First-principles data

PBEsol + Boltzmann transport with a constant mean free path predicts that fcc La (r2SCAN structure) (remark: the same calculation in r2SCAN missed its lab check; the structure isn't fully relaxed; the lattice has imaginary phonons at 295 K in one or more functionals) has an apparent carrier concentration from the magnitude of the mean Hall coefficient at 295 K of 32.2 ×10²² cm⁻³ and a Hall mobility per nanometre of carrier mean free path (T = 295 K) of 0.243 cm²/Vs.

rev-vdW-DF2//r²SCAN+rVV10 predicts that restructured a-SiO2 with F after substituting 2 F for each of 4.1 O atoms per nm² (1.45 nm² cell) (remark: a rebuilt layer, which a real surface needn't reach; one patch of a glass that a learned potential made) has a modification-induced vacuum level shift, measured against the potential deep inside the slab of 0.10 eV.

ωB97X-D3(BJ) gives the homogeneous gas reaction in which NbBr5 and AlI3 swap ligands to yield NbBr4I and AlBrI2 a r(Nb–Br) of the reacting bond in the first reactant of 2.45 Å, a Mayer bond order in reactant 1 of the Nb–Br bond involved in the reaction of 1.16, an atomic charge of Nb in the first reactant from Hirshfeld population analysis of 0.61 e, a reacting Al-I bond distance in reactant 2 of 2.43 Å, a BO_Mayer(Al–I) of the reacting bond in reactant 2 of 1.29 and a Hirshfeld atomic charge q(Al) in the second reactant of 0.35 e.

transition-state theory on optB88-vdW//r²SCAN+rVV10 gives the reaction Mo(CO)6 → Mo(CO)5* + CO at a full inhibitor layer of 1,2,4-triazole (bound by triazole + NH2* → C2H2N3* + NH3; 3.4 per nm²) on amorphous Si3N4 surface with 4.3 NH2 nm⁻² and 4.3 NH nm⁻² (1.16 nm² cell, gas at 10 Pa) (remark: not checked against measurements; its edge-sharing tetrahedra may be unusually reactive; one patch of a glass that a learned potential made; the slab has a lower form; with estimated vibrations) a log₁₀ of the net reaction rate per surface site (s⁻¹) at 150 °C, side reactions ignored of -12.3, a log₁₀ of the net reaction rate per surface site (s⁻¹) at 250 °C, side reactions ignored of -10.1 and a log₁₀ of the net reaction rate per surface site (s⁻¹) at 350 °C, side reactions ignored of -8.5.

rev-vdW-DF2//r²SCAN+rVV10 gives the reaction O-H* + O-SiH2(NHtBu)* → (O)2SiH2* + tBuNH2 (later ligand exchange; following O-H* + SiH2(NHtBu)2 → O-SiH2(NHtBu)* + tBuNH2; the grafted Si is bonded to one O of the surface) on non-crystalline InGaZnO4 with 6.9 surface OH per nm² (1.16 nm² cell) (remark: r2SCAN+rVV10 missed its lab check on barriers; may be largely strain; one patch of a glass that a learned potential made; the saddle covers only part of the step) an activation energy of 0.52 eV and a barrier for the back reaction of the adsorbed products of -0.05 eV.

BEEF-vdW on rev-vdW-DF2 geometries predicts that an ordered monolayer of the phosphonic acid C8H19O3P (R-PO(OH)2 → RPO3H* + ½ H2, R = octyl) on pristine (110) facet of Mo (3.58 molecules per nm², 1 per cell) (remark: not checked against measurements) has a reaction energy per molecule relative to the uncoated surface and gas-phase molecules (negative = favorable) of -2.80 eV and a Φ_bare of 4.79 eV.

GGA-PBEsol predicts that Nb3Si2 [P4/mbm] (r2SCAN structure) has a resistivity–mean free path product for transport along a, constant-λ approximation of 10.6 ×10⁻¹⁶ Ω m², a resistivity–mean free path product for transport along c, constant-λ approximation of 18.7 ×10⁻¹⁶ Ω m² and a ρ0λ from the directionally averaged conductivity in the constant-mean-free-path approximation of 12.3 ×10⁻¹⁶ Ω m².

a collision-limit estimate on ωB97M(2)//PBE0-D3(BJ) predicts that the gas-phase reaction IrCp(C4H6) → IrCp + butadiene (C4H6: butadiene) (remark: not checked against measurements) has a log10(k∞,max/s⁻¹) at 200 °C of -33.5, a log10(k∞,max/s⁻¹) at 300 °C of -24.0 and a log10(k∞,max/s⁻¹) at 400 °C of -17.4.

r²SCAN+rVV10//rev-vdW-DF2 predicts that the reaction Al(C2H5)Cl2* → Al(C2H5)Cl* + Cl* on Al-terminated Al3Ta(110) (remark: the same calculation in rev-vdW-DF2 missed its lab check) has a barrier height from the adsorbed reactant to the transition state of 0.57 eV and an apparent activation energy relative to the gas-phase reactant of -1.63 eV.

r²SCAN gives one impact of a neutral 48 eV Ar atom on graphite(0001) (incident along the normal, aimed at a point 0.1 Å from the middle of the widest gap between the top atoms, on a line that passes 1.32 Å from C at the top and 1.36 Å from C at the top, slab at 0 K, at the moment of the greatest force on the projectile) (remark: not checked against measurements; one trajectory, not a mean) a potential energy relative to the slab at rest and the projectile at infinity of 22.14 eV.

rev-vdW-DF2 gives a GaSe-like AlTe monolayer supported by a monolayer of polar α-phase In2Se3 (1×1 on 1×1 cells, the polar layer strained to fit, as the polar layer's dipole switches from away from GaSe-type AlTe to toward it) (remark: not checked against measurements) an energy change per unit area of 1.87 meV/Å², an electrostatic potential step change, top minus bottom vacuum of 2.006 V and a change in the mean electrostatic potential at GaSe-type AlTe's atoms relative to the polar layer's of 0.907 V.

r²SCAN gives GaN in the flat-layer P6_3/mmc-type hexagonal structure (planarity imposed), 8.33% of cation sites occupied by Y (clamped to the wurtzite phase's (0001) plane at +2% biaxial strain, one quasi-random Ga44Y4N48 cell) (remark: not checked against measurements) a total energy difference with respect to the wurtzite-phase film of 416.7 meV per formula unit.